At the HSE06 level, a near-interface O vacancy with incorporated H in the HfO2/Si(001) stack (1.1 Å into the amorphous HfO2 from interface 1, the upper (001) face of Si against HfO2) (remark: one site in one model; not checked against measurements) shows a binding energy (positive if bound) relative to interstitial H 6.9 Å into the amorphous HfO2 (Fermi level at the VBM of Si) of 0.07 eV and a binding energy (positive if bound) relative to interstitial H 6.9 Å into the amorphous HfO2 (Fermi level at mid-gap of Si) of 0.07 eV.